Calculated properties

## a-In-Zn-O (cation ratio In:Zn = 1:1), O atom (neighbours Zn at 1.93 Å (which has 4 O), Zn at 1.97 Å (3 O), In at 2.18 Å (5 O), In at 2.34 Å (5 O); 2.77 Å from the defect) at an O vacancy (charge 0; the missing O was bonded to 2 In and 1 Zn; nearest metals Zn at 1.7 Å, In at 1.7 Å, In at 2.1 Å, In at 3.2 Å and In at 3.4 Å)
r2SCAN meta-GGA results
remark: such values missed their lab check; a learned potential made the glass
electric quadrupole coupling constant C_Q of the O-17 nucleus: 2.53 MHz
EFG asymmetry parameter η: 0.45

## Si(100)-2×1 covered by OH and H (one each per dimer), same-side OH arrangement along the dimer row, reaction O-H* + SiMe3(NMe2) → O-SiMe3* + HNMe2 (first ligand exchange), 1.18 nm² cell
rev-vdW-DF2//r2SCAN+rVV10 results
remark: r2SCAN+rVV10 missed its lab check on barriers
activation energy from the adsorbed state: 0.55 eV
relative energy of the transition state (zero = separated reactants): -0.26 eV
energy barrier of the reverse surface reaction, from adsorbed products: 0.95 eV
overall energy barrier including desorption (largest rise from any state to a later one): 0.55 eV

## gas-phase dissociative ionization e⁻ + GeEt → Ge + C2H5⁺ + 2 e⁻
B2GP-PLYP-D3(BJ)//ωB97X-D3(BJ) results
remark: not checked against measurements; an atom's spin-orbit lowering may be too small
minimum energy thermochemically required for the reaction at 0 K: 10.51 eV

## bare Ru(0001) surface, reaction CoCp(CO)2 → Co(C5H5)(CO)* + CO* (CoCp(CO)2 = dicarbonyl(cyclopentadienyl)cobalt) at a full inhibitor layer of aniline (bound by aniline → C6H6N* + ½ H2; 1.9 per nm²), less one molecule per cell,, 1.57 nm² cell, gas at 10 Pa
transition-state theory on rev-vdW-DF2//r2SCAN+rVV10 results
remark: not checked against measurements; with estimated vibrations
Arrhenius activation energy at 250 °C, relative to the adsorbed state: 0.51 eV
log10 of the forward rate constant from the adsorbed state (s⁻¹) at 250 °C: 8.1
log10 of the reverse rate constant in s⁻¹ at 250 °C: 4.8
log10(forward TOF / s⁻¹) at 250 °C, without the back reaction: 4.2

## MoCp(CO)2(NO) adsorbed on Mo(110)
detailed balance with unit sticking on r2SCAN+rVV10//rev-vdW-DF2 results
remark: the same calculation in rev-vdW-DF2 missed its lab check on binding energies; some starts fell apart, so it may be short-lived
log10 of the desorption rate constant in s⁻¹ at 200 °C: -51.5
log10 of the desorption rate constant in s⁻¹ at 300 °C: -38.9
log10 of the desorption rate constant in s⁻¹ at 400 °C: -30.0

## P in place of N at the 180° domain wall on (21-30) in wurtzite AlN, an IDB* with a kink every 2½ cells, whose step moves those kinks, charge 0, one defect per 82 Å² of wall
r2SCAN+rVV10 results
minimum bond length at P in the minimum-energy configuration at the domain wall: 2.18 angstrom
net Bader charge of P at its preferred position at the wall: -2.37 e
min. P bond length (preferred domain): 2.18 angstrom
QB(P), lower-energy domain: -2.37 e

## a-In-Ga-O (cation ratio In:Ga = 3:1), O atom (bonded to 3 In; 3.18 Å from the defect) at an O vacancy (charge +2; the missing O was bonded to 2 In and 1 Ga; nearest metals In at 2.1 Å, Ga at 2.4 Å, In at 2.8 Å, In at 3.1 Å and In at 3.5 Å)
r2SCAN meta-GGA results
remark: such values missed their lab check; a learned potential made the glass; includes a lasting rearrangement of the glass
electric quadrupole coupling constant C_Q of the O-17 nucleus: 6.44 MHz
EFG asymmetry parameter η: 0.36

## gaseous WO(OH), name: hydroxooxotungsten
ωB97X-D3(BJ) results
zero-point vibrational energy: 0.423 eV

## gaseous ZrMe4, name: tetramethylzirconium
ωB97X-D3(BJ) results
zero-point vibrational energy: 3.694 eV

## ligand-exchange equilibrium [Hf(OH)4(H2O)2] + H4SiO4 ⇌ [Hf(H3SiO4)(OH)3(H2O)2] + H2O in water, ligand, in any protonation state: silicate
ωB97M-V/SMD//B3LYP-D4 with 12 explicit outer waters plus a DLPNO-CCSD(T) correction found without them results
remark: not checked against measurements, and ωB97M-V/SMD's mean absolute error on binding constants is 1.8 log units
logarithm of the equilibrium constant (log_10 K) at 25 °C: 4.0

## five-coordinate site of α-AlF3(01-12), reaction Al(hfac)* + 2 F* → Al vacancy + AlF2(hfac)(g) at a top Al atom (originally bonded to 5 F), 1.92 nm² cell
rev-vdW-DF2//r2SCAN+rVV10 results
remark: not checked against measurements
energy cost of releasing the etch product from the surface into the gas phase: 4.82 eV

## F on O's site in amorphous InGaZnO4 of low density (5.24 g/cm³), at an O site originally bonded to Zn at 1.86 Å, Zn at 1.89 Å, In at 2.05 Å
HSE06 (relaxed in HSE06) results
remark: a learned potential made the glass; not checked against measurements; one site in one model; includes a lasting rearrangement of the glass
(+/-) transition level below the conduction band: -0.57 eV

## otherwise H-terminated Ge(110), gain peak (mostly the Ge-H stretch of GeH bonded to three Ge) in the infrared difference spectrum (after less before, reacting groups only, field normal to the surface, 20 cm-1 line width) of the step Si2H6(g) → Si2H5* + H* (at two bonded surface atoms (bare Ge and bare Ge)), 1.4 nm² cell
r2SCAN+rVV10 results
remark: not checked against measurements; this method's intensities are noisy on Si and Ge, and weak ones by twofold or more; the product may have lower forms
infrared intensity per cell of a single line as high as the gain peak: 27 km/mol

## Os [P63/mmc, No. 194], freestanding 1.9 nm (10-10) film, 16 atomic layers, both faces Os-terminated and cut 0.79 Å above the next layer, 300 K, current along [0001]
r2SCAN meta-GGA results
remark: not checked against measurements; magnetic here, unlike the bulk, perhaps spuriously; functionals differ widely on its moments
Sharvin conductance per width GSh/W at a Fermi-level offset of -0.2 eV: 26.4 G₀/nm
Sharvin conductance per width GSh/W at a Fermi-level offset of -0.1 eV: 25.2 G₀/nm
Sharvin conductance per width GSh/W at a Fermi-level offset of +0.1 eV: 23.6 G₀/nm
Sharvin conductance per width GSh/W at a Fermi-level offset of +0.2 eV: 22.8 G₀/nm

## zincblende GaAs, As-site Si (SiAs), charge -1, no free-carrier scattering, 1e20 defects/cm³
PBEsol (partly with r2SCAN force constants) + T-matrix and Boltzmann transport results
remark: the same calculation in r2SCAN missed its lab check on dopants that give free carriers; the defect's scattering is probably a little low
κL reduction at 300 K: 13 %
excess thermal resistivity at 300 K: 4.2 m K/kW

## polar orthorhombic (Pca21) Hf0.5Zr0.5O2 with Sc on 6.25% of the cation sites and compensating vacancies on 1.56% of the O sites, (001) film at +2% biaxial strain, one quasi-random Hf15Zr15Sc2O63 cell, uniform polarization reversal through the tetragonal structure
r2SCAN+rVV10 results
remark: not checked against measurements; the tetragonal structure is distorted
transition-state energy for polarization switching, relative to the initial polar state: 38.5 meV per formula unit
energy of the switched state referenced to the as-built state, dopants staying on the same sites: 6.6 meV per formula unit
c-axis spontaneous polarization, half the polarization change on switching: 43.2 μC/cm²